Task: estimate the r²SCAN ΔSCF on r²SCAN+rVV10 geometries result for a surface Ni atom (bonded to 8 Al and 6 Ni; 2.1 Å below the surface's top heavy atom; one of 8 alike) of clean NiAl(110) (remark: its lab check passed, but had no case like this).
Answer: Ni 2p3/2 core-level binding energy relative to EF (calibrated against one experimental peak) 852.83 eV, binding energy offset of the nickel 2p3/2 photoemission peak from the substrate's own peak -0.05 eV, ΔBE_initial(Ni 2p3/2) vs. substrate peak 0.03 eV and relaxation contribution to the Ni 2p3/2 chemical shift with respect to the substrate peak -0.08 eV